Ni2In-type MnCoGe, +2.4% (10-10) biaxial strain by HSE06 → net magnetization 1.61 μ_B/atom [lab value: unstrained MnCoGe (Ni2In type, P63/mmc): saturation moment per atom 0.92 μB (approximate)]